DFT results

Ni₈MgLaB₂ [P6/mmm], (112̄2) surface, spin-restricted; r2SCAN meta-GGA; surface energy 2.1 J/m2
In₄La₃Ge [I4/mcm]; r2SCAN meta-GGA; volume 29 Å³/atom